Crystal	Case	Theory	Remark	ΔE vs. Pca2_1 [meV per formula unit]
La-doped monoclinic Hf0.5Zr0.5O2 (P21/c) with La on 18.8% of cation sites and charge-compensating vacancies on 4.69% of O sites	0 GPa, Hf13Zr13La6O61 quasirandom supercell, single configuration	DFT-PBEsol	not checked against measurements; the polar phase is strongly distorted	13.2
tetragonal (P42/nmc) Hf0.5Zr0.5O2	stress-free, one quasi-random Hf16Zr16O64 cell	DFT-r2SCAN	the same calculation in r2SCAN+rVV10 missed its lab check	56.4
Pb-doped tetragonal (P42/nmc) ZrO2 with Pb on 6.25% of cation sites and compensating vacancies on 3.12% of O sites	0 GPa, Zr30Pb2O62 quasirandom supercell, single configuration	DFT-PBEsol	the same calculation in r2SCAN+rVV10 missed its lab check	9.0
Nd-doped monoclinic HfO2 (P21/c) with Nd on 18.8% of cation sites and charge-compensating vacancies on 4.69% of O sites	0 GPa, Hf26Nd6O61 quasirandom supercell, single configuration	DFT (LDA)	not checked against measurements; the polar phase is strongly distorted	11.4
Mg-doped monoclinic ZrO2 (P21/c) with Mg on 3.12% of cation sites and charge-compensating vacancies on 1.56% of O sites	0 GPa, Zr31MgO63 quasirandom supercell, single configuration	DFT (LDA)	not checked against measurements	-38.1
N-doped tetragonal (P42/nmc) Hf0.5Zr0.5O2 with N on 9.38% of anion sites and charge-compensating O vacancies on 4.69% of O sites	0 GPa, Hf16Zr16O55N6 quasirandom supercell, single configuration	DFT (LDA)	the same calculation in r2SCAN+rVV10 missed its lab check; a more distorted form of the stress-free polar phase is lower	-61.8
monoclinic (P21/c) HfO2 with In on 3.12% of the cation sites and Nb on 3.12% of the cation sites	stress-free, one quasi-random Hf30InNbO64 cell	r2SCAN+rVV10	not checked against measurements	-41.2
P21/c-phase ZrO2 with 6.25% of cation sites La, 6.25% of cation sites Ga and 3.12% of O sites vacant to compensate charge	0 GPa, Zr28La2Ga2O62 quasirandom supercell, single configuration	DFT-r2SCAN	not checked against measurements; the polar phase is strongly distorted	-22.6
tetragonal (P42/nmc) HfO2 with Gd on 12.5% of the cation sites and compensating vacancies on 3.12% of the O sites	stress-free, one quasi-random Hf28Gd4O62 cell	DFT (LDA)	the same calculation in r2SCAN+rVV10 missed its lab check; the tetragonal cell is distorted, and is tetragonal only on average	-25.5
indium and tantalum co-doped Hf0.5Zr0.5O2, monoclinic P21/c polymorph, 12.5% and 12.5% of cation sites respectively	0 GPa, Hf12Zr12In4Ta4O64 quasirandom supercell, single configuration	HSE06 on r2SCAN+rVV10 geometries	not checked against measurements	-53.3
non-polar orthorhombic (Pbcn) HfO2 with Si on 3.12% of the cation sites and uncompensated vacancies on 3.12% of the O sites	stress-free, one quasi-random Hf31SiO62 cell	DFT-PBEsol	not checked against measurements	70.1
aluminum and niobium co-doped HfO2, monoclinic P21/c polymorph, 12.5% and 12.5% of cation sites respectively	0 GPa, Hf24Al4Nb4O64 quasirandom supercell, single configuration	r2SCAN+rVV10	not checked against measurements	-52.7